Calculated properties

(1,3-cyclohexadiene)(methylcyclopentadienyl)iridium adsorbed on Ir(111), with a quarter layer of O in fcc hollows (2×2), undissociated, 0.98 molecules/nm² by vdW-DF2 (remark: not checked against measurements; partly dissociated, with a bond stretched by over 18%; a bond of the surface opens) -> binding energy to the surface (negative if bound) -1.16 eV